Calculated properties

r²SCAN+rVV10 predicts that a substitutional platinum impurity at the cobalt site (site 1 of 3) in La$_2$Co$_5$B$_4$ (#69) (1 of 15 replaced) has a D(E) averaged from about 0.4 eV below to about 0.4 eV above E$_F$ of 0.464 states/eV per atom.
HSE06 gives Ba2SrZn (P4/mmm) a D(E) averaged from about 0.4 eV below to about 0.4 eV above E$_F$ of 0.913 states/eV per atom.